* thortveitite (Sc2Si2O7) (C2/m), (110) surface, 10.3 Å film: PBE E_vac − E_VBM 7.17 eV
* NbIrGe (Pnma), (001) surface, 11.2 Å film: PBE work function 4.44 eV
* Ti2NbN3 (Immm), (010) surface, 6.5-Å-thick slab: RPBE electronic density of states near the Fermi level (within about 0.2 eV) 0.426 states/eV per atom
* ZnAsS (Pnma): SevenNet-0 (machine-learned potential) mean atomic volume 22.5 A^3/atom
* RuNi2Si6 (Immm), (001) surface, 17.4 Å film: PET-MAD-S 1.6 (machine-learned potential) surface energy γ 1.69 J m⁻²
* ScIn3C3 (P-6m2), (11-20) surface, 7.6 Å film: r2SCAN work function 3.75 eV
* Ga2AlAs2Sb (P3m1), (11-20) surface, 10.4-Å-thick slab: rSCAN (remark: doubtful: it includes the strain energy of another functional's geometry) surface energy γ 0.62 J m⁻²
* La2Pd4Ga3Al3 (P6/mmm): revTPSS (remark: doubtful: it includes the strain energy of another functional's geometry) formation energy from the elements -0.82 eV per atom
* Cd2TeSe (P-4m2), vanadium-on-Cd substitution, sublattice concentration 1/16: r2SCAN substitution energy 0.53 eV
* YIn2N3 (Immm), (010) surface, 4.8-Å-thick slab: rev-vdW-DF2 E_vac − E_VBM 4.31 eV
* VMoAs2 (P-3m1): LDA (remark: doubtful: it includes the strain energy of another functional's geometry) formation energy from the elements -0.40 eV per atom
* r-boron nitride, freestanding sheet, 2-layer stack: non-SCC DFTB+LJ (tight binding) conduction-band effective mass 0.54 m_0
* LaCo2B2 (I4/mmm): PET-OMAD-S (machine-learned potential) mean atomic volume 12.8 A^3/atom
* Mg3Al2N4 (C2/c): WC computed E_g 2.87 eV
* CrB-type yttrium monosilicide: PBE formation energy from the elements -0.87 eV per atom; vs expt.: formation enthalpy -135 kJ/mol (298 K)
* Ga3PAsSb (P3m1), (11-20) surface, 6.1-Å-thick slab: PBE electron affinity (EA) 4.75 eV